formula	symmetry	system	theory	result
tetragonal Si₅C	I4̄m2, tetragonal	+2.25% (001) biaxial strain, out-of-plane dimension fixed	DFT-LDA	D(E) averaged from about 0.2 eV below to about 0.2 eV above EF 0.041 states/eV per atom
tetragonal V-Ga-Sn compound V₄GaSn	P4/mmm, tetragonal	-	hybrid DFT (HSE06)	bulk modulus 173 GPa
orthorhombic Lu-Au-In compound LuAu₄In	Cmmm, orthorhombic	-	DFT (PBEsol)	formation enthalpy -0.53 eV/atom
tetragonal titanium tungsten nitride (Ti₂W₂N₃)	I4/mmm, tetragonal	-	DFT (r2SCAN)	volume 10.7 Å³ per atom
SrIr2In2	I4/mmm	-	PET-OMat-S (machine-learned potential)	volume 23.0 Å³ per atom
orthorhombic Ti₃GeO₈	C222, orthorhombic	-	DFT (r2SCAN)	polycrystalline transverse sound velocity 4.059 km/s; Debye temperature derived from elastic moduli 606.0 K
cubic indium(III) nitride	-	under biaxial strain of +2.4% in the (001) plane	GFN1-xTB (tight binding)	E(ε) − E(0) 6.470 meV/atom; mean in-plane stress σ∥ (positive = tensile) 2.456 GPa
orthorhombic Cd₂Zn₃S₂Se₃	Imm2, orthorhombic	-1.5% uniaxial deformation along [010]	DFT (r2SCAN)	static dielectric constant κ 9.5
Zr4ZnSiC2	P-6m2	-	hybrid DFT (HSE06)	D(E) averaged from about 0.2 eV below to about 0.2 eV above EF 0.383 states/eV per atom
orthorhombic calcium yttrium silver selenide (CaYAgSe₃)	Cmcm, orthorhombic	fixed SrYAgSe₃ cell	hybrid DFT (HSE06)	mean distance to the closest neighbouring atom 2.740 Å; average of the 6 shortest interatomic distances from the Ca site 3.156 Å
hexagonal Zr₃Ta₃SiAs₂	P6̄2m, hexagonal	-	rSCAN	D(E) averaged from about 0.2 eV below to about 0.2 eV above EF 1.100 states/eV per atom
CsRbLiAlH6	P3m1	-	DD-r2SCANH	calculated energy band gap 5.11 eV
AgZn4	C2/m	-	optPBE-vdW	D(E) averaged from about 0.2 eV below to about 0.2 eV above EF 0.287 states/eV per atom
monoclinic aluminum indium sulfide (AlIn₃S₆)	Cm, monoclinic	-	PET-OMat-S+D3(BJ) (machine-learned potential)	VRH shear modulus G 12.49 GPa; E_VRH 31.59 GPa; frequency of the highest optical mode at Γ in the computed cell 486.8 cm^-1; alloy formation enthalpy from the I41md parent compounds In₂S₃ and Al₂S₃ -3.336 meV/atom; Poisson's ratio (Voigt–Reuss–Hill average) 0.264; polycrystalline P-wave velocity 3.414 km/s
tetragonal silver cobalt selenide (AgCoSe₂)	I4̄2d, tetragonal	-	BEEF-vdW	formation enthalpy -0.07 eV/atom
rhombohedral rubidium rhodium fluoride (RbRhF₆)	R3̄m, rhombohedral	-	DFT-LDA	D(E) averaged from about 0.2 eV below to about 0.2 eV above EF 0.814 states/eV per atom; spin polarisation in the vicinity of the Fermi level -99.79 %; highest spin moment of any atom 1.173 μ_B